According to r²SCAN + Boltzmann transport with a constant relaxation time, Hf4CuSi4 (space group C2/m, no. 12) (r²SCAN geometry, b < c < a setting) (remark: this method missed its lab check on Hall coefficients for a constant mean free path) has an ordinary weak-field Hall coefficient at 295 K (negative if electron-like) (averaged over directions) of 8.13 ×10⁻¹⁰ m³/C.
According to rev-vdW-DF2, the reaction CH2OH* → HCHO* + H* on Si/Ti-terminated C54-TiSi2(131) (axes a < b < c) (remark: this method missed its lab check) has an activation barrier from the adsorbed reactant of 0.49 eV.
At the r²SCAN-D4//PBE0-D3(BJ) level, the gas-phase reaction SiCl(NMe2)3 → Si(NMe2)3 + Cl shows a bond dissociation enthalpy at 298 K of 481.4 kJ/mol.
According to HSE, Ti-site W (W_Ti) in cubic strontium titanium oxide (space group Pm-3m, no. 221) has a distance from the W atom to its nearest neighbour, O (charge +2) of 1.90 Å and a displacement of the W atom from the lattice site (charge +2) of 0.00 Å.
According to r²SCAN on r²SCAN+rVV10 geometries, a vacant O site at the 180° domain wall lying in the (100) plane of the polar o-phase (Pca2₁) of Hf0.5Zr0.5O2 (same sign of tetragonal distortion in both domains, no polar-layer offset, cations layered along [001], defect of charge +2 at fractional coordinates (0.25, 0.25, 0.25) of the paraelectric parent, 4-coordinated oxygen site, wall area 51 Å² per defect, oxygen stays within its cation tetrahedron as the wall moves) (remark: not checked against measurements; the periodic cell distorts the wall's potential step; the wall slides freely from some places; the fixed cell favours places midway through a step; depends on the cell's width; uncorrected for its images' field, which can attract the wall) has a highest overall climb for the wall to pass the defect (easier direction) of 0.826 eV and a highest overall climb for the wall to pass the defect (harder direction) of 0.871 eV.
According to r²SCAN+rVV10, the removal of one surface atom as InCl3(g) on HCl-adsorbed a-InGaZnO4 (12.0 HCl/nm², initially bare surface) (surface unit cell of 1.16 nm²) (remark: not checked against measurements; a rebuilt layer, which a real surface needn't reach; an upper bound; one patch of a glass that a learned potential made) has a removal energy (at the easiest site found, with any ligands taken from the surface) of 2.22 eV.
According to r²SCAN with semicore states, a Zn atom (bonded to 4 O at 1.90 to 2.01 Å) (the lower in coupling of 2 such) in amorphous multicomponent oxide with In, Ga and Zn cations in a mole ratio of 5:1:6 (defect-free quenched configuration #4) (remark: such values missed their lab check; a learned potential made the glass; the sign means little, as η is near 1) has a quadrupole coupling C_Q of ⁶⁷Zn of -21.0 MHz.
At the RPBE on rescaled r²SCAN geometries level, O in an interstitial position (O_i) in metallic rhodium (space group Fm-3m, no. 225) (at 1 bar O2, assuming no compound formation) (remark: the same calculation in r2SCAN missed its lab check on heats of solution) shows a log10 of the solubility in O atoms per host atom (100 °C) of -24.4, a log10 of the solubility in O atoms per host atom (400 °C) of -15.6 and a log10 of the solubility in O atoms per host atom (800 °C) of -11.5.
At the ωB97M-V//ωB97X-D3(BJ) level, the gas-phase reaction Rh(NH2)⁻ → Rh⁻ + NH2 (remark: not checked against measurements; spin-contaminated; an atom's spin-orbit lowering may be too small) shows a dissociation energy at 0 K of 2.41 eV.
According to transition-state theory on r²SCAN+rVV10, the reaction O-H* + O-Hf(NEtMe)3* → (O)2Hf(NEtMe)2* + HNEtMe (later ligand exchange; following O-H* + Hf(NEtMe)4 → O-Hf(NEtMe)3* + HNEtMe; the grafted Hf is bonded to two O and one OH of the surface) on amorphous HfO2 with 6.7 OH per nm² (1.19 nm² cell) (remark: this method missed its lab check on barriers; one patch of a glass that a learned potential made; the products lie above the transition state) has a log10 of the rate constant of crossing the barrier in s⁻¹ (from the start of the path, 100 °C) of 9.6, a log10 of the rate constant of crossing the barrier in s⁻¹ (from the start of the path, 200 °C) of 10.2, a log10 of the rate constant of crossing the barrier in s⁻¹ (from the start of the path, 300 °C) of 10.5 and a log10 of the rate constant of crossing the barrier in s⁻¹ (from the start of the path, 400 °C) of 10.7.
At the HSE06 on r²SCAN geometries level, an In atom (bonded to 5 O; 2.50 Å from the defect) at interstitial H (charge +1; as a hydroxyl; nearest metals In at 2.5 Å, Ga at 2.7 Å, In at 2.7 Å, In at 2.9 Å and Ga at 2.9 Å) in amorphous multicomponent oxide with In, Ga and Zn cations in a mole ratio of 2:1:2 (remark: such values missed their lab check, which had only other elements; a learned potential made the glass) shows a quadrupole coupling C_Q of ¹¹⁵In of -320 MHz.
At the LAK + Boltzmann transport with a constant relaxation time level, V3CP (space group Cmcm) (r2SCAN structure, axes a < c < b) (remark: the same calculation in r2SCAN missed its lab check on Hall coefficients for a constant mean free path; so anisotropic that a polycrystal's value can lie far from the mean) shows an ordinary weak-field Hall coefficient at 295 K (negative if electron-like) (field along a) of -4.58 ×10⁻¹⁰ m³/C, an ordinary weak-field Hall coefficient at 295 K (negative if electron-like) (field along b) of -1.91 ×10⁻¹⁰ m³/C, an ordinary weak-field Hall coefficient at 295 K (negative if electron-like) (field along c) of -1.43 ×10⁻¹⁰ m³/C and an ordinary weak-field Hall coefficient at 295 K (negative if electron-like) (averaged over directions) of -2.64 ×10⁻¹⁰ m³/C.
At the r²SCAN level, the complex formed by H in an interstitial position and Al-site Y (H_i–Y_Al) in corundum (aluminium oxide) (charge +1, C1 symmetry, local vibrational mode: the highest of 3, mainly a stretch of O-H) (remark: rough, as the stretch pulls hard on its neighbours) shows an isotope shift of the harmonic wavenumber (D in place of the defect's H) of -886.6 cm-1, a harmonic H/D wavenumber ratio (D in place of the defect's H) of 1.374 and an isotope shift of the harmonic wavenumber (¹⁸O in place of ¹⁶O at an O 0.99 Å from the defect's H) of -10.2 cm-1.
At the transition-state theory on r²SCAN+rVV10 level, dicarbonyl(methylcyclopentadienyl)(nitrosyl)molybdenum adsorbed on Cu2O(100) with a bridging OH density of 5.6 nm⁻², as a model of the native oxide on Cu (cell footprint 1.43 nm², gas pressure set to 10 Pa) (remark: not checked against measurements) shows a log10 of the equilibrium fractional coverage by the intact molecule, ignoring reactions (250 °C) of -6.2.
At the PBE0-D3(BJ) level, the gas-phase reaction HfCl(NMe2)3 → Hf(NMe2)3 + Cl (remark: not checked against measurements) shows a bond dissociation enthalpy at 298 K of 538.2 kJ/mol and a reaction entropy at 298 K and 1 bar of 138 J/(mol K).
At the ωB97X-D3(BJ) level, gaseous CHF=CF (name: 1,2-difluorovinyl radical) shows a shortest C-F bond length of 1.302 Å, a longest C-F bond length of 1.350 Å, a C-C distance of 1.314 Å and a C-H bond length of 1.080 Å.
At the r²SCAN+rVV10 level, polar orthorhombic (Pca21) ZrO2 with Gd on 12.5% of the cation sites and Ta on 12.5% of the cation sites (stress-free, one quasi-random Zr24Gd4Ta4O64 cell) shows a density of 6.894 g/cm³ and an effective polar phonon frequency of 288 cm-1.
At the ωB97M(2)//PBE0-D3(BJ) level, the gas-phase reaction Ti2I8 → 2 TiI4 (remark: not checked against measurements) shows a dissociation enthalpy at 298 K of 20.6 kJ/mol.
According to RPBE ΔSCF on r²SCAN+rVV10 geometries, a surface Ni atom (bonded to 4 Si, and to C and Zn of the adsorbate; 0.2 Å above the adsorbate-free surface's top heavy atom) beside reacted ZnEt2 (split into C2H5Zn (on Ni and Si) and C2H5 (on Si)) on bare NiSi(010), in the setting Pnma, whose b is the shortest axis (coverage 0.44 per nm²) (remark: its lab check passed, but had no case like this; the thin slab distorts; the surface is metastable, as it has a lower form; its calibration, in a metal, may not carry over; other products may be lower) has a core-level Ni 2p3/2 binding energy (from the Fermi level, calibrated to one measured line) of 852.89 eV.
At the r²SCAN+rVV10 level, an O vacancy near the interface of amorphous Al2O3 on amorphous InGaZnO4 (0.4 Å into the amorphous Al2O3 from interface 2, total charge 0, reaction: the O vacancy + H2 → 2 H on its cations) (remark: one path at one site in one model; the H2 is bound to the site; the start is hardly a minimum; not checked against measurements) shows an energy of the initial state relative to the neutral site alone and H2 in the gas of 1.19 eV.
According to r²SCAN+rVV10, tetragonal (P42/nmc) ZrO2 with Ge on 25% of the cation sites (stress-free, one quasi-random Zr24Ge8O64 cell) (remark: this method missed its lab check; the monoclinic phase is strongly distorted; the tetragonal cell is distorted, and is tetragonal only on average) has an energy relative to the monoclinic phase of -13.1 meV per formula unit.
At the CCSD(T)//PBE0-D3(BJ) level, the gas-phase reaction GeMe3(NHiPr) → GeMe3(NH2) + propene (remark: not checked against measurements) shows a reaction enthalpy at 298 K of 63.7 kJ/mol.
At the ωB97M-V//ωB97X-D3(BJ) level, the dissociation of MnH(CO) into Mn(CO) and H in the gas phase (remark: not checked against measurements; a ligand is only loosely held, with no true bond) shows a bond dissociation energy at 0 K of 2.14 eV.
According to HSE06 (partly with r²SCAN force constants) + T-matrix and Boltzmann transport, C-site Cd (Cd_C) in 3C-carborundum (space group F-43m, no. 216) (charge state +1, 3 unpaired electrons, free-carrier scattering neglected, defect concentration 1 × 10²⁰ cm⁻³) (remark: the same calculation in r2SCAN missed its lab check on dopants that give free carriers; leaves out scattering by the defect's spin or reorientation; may not be converged in the phonon mesh; from a small supercell, whose images affect the defect strongly) has a lattice thermal conductivity at 300 K (with only the defect's mass change) of 203 W/(m K).